Computed values

1. La4Sr3O9 [R32, rhombohedral]: LDA calculated smallest direct gap 2.893 eV
2. Co2CaO6 [P-31m, trigonal]: HSE12s calculated band-gap energy 0.00 eV
3. Al4BSb5 [R3m, rhombohedral]: HSE (remark: doubtful) calculated band-gap energy 0.23 eV
4. SnPt2Rh [P4/mmm, tetragonal], +2.4% [110] uniaxial strain, lateral dimensions fixed: PET-OMat-S (machine-learned potential) energy relative to the unstrained structure 8.722 meV atom⁻¹, uniaxial stress (tension positive) 6.601 GPa
5. PbGe2Si7 [R3m, rhombohedral]: PET-OMat-S (machine-learned potential) V/N 22.8 Å³ per atom
6. SnZrO4 [P212121, orthorhombic]: HSE calculated band-gap energy 4.33 eV
7. Y2AsTe [R-3m, rhombohedral]: PET-MAD-S 1.6 (machine-learned potential) V/N 27.1 Å³ per atom
8. plattnerite (plumbic oxide), (110) plane strained biaxially by +0.5%: SG4 energy relative to the unstrained structure 0.614 meV atom⁻¹, ⟨σ_∥⟩ (tension positive) 1.742 GPa